With MACE-MPA-0 (machine-learned potential), we obtain for Co1 Ge1 Ni3 Si3 (#6) (+2.4% biaxial strain in the (001) plane) a volume of 13 Å³ per atom.